Computed values

| compound | system | method | remark | chain tilt angle from the surface normal [°] |
|---|---|---|---|---|
| bare Pt(111) | ordered monolayer of the carboxylic acid C12H24O3 (R-COOH → RCOO* + ½ H2, R = 11-hydroxyundecyl), 5 molecules per nm², 1 per cell | rev-vdW-DF2 | this kind of calculation missed its lab check; such tilts were far too large | 33 |